r2SCAN+SOC gives Mg2Zr3Cu (space group P4/mmm) (remark: doubtful: it includes the strain energy of another functional's geometry) a ΔHf of 0.03 eV/atom.

DFT (PBEsol) predicts that Ta₂CrCu (space group Fm-3m, no. 225) has a ΔHf of 0.12 eV/atom.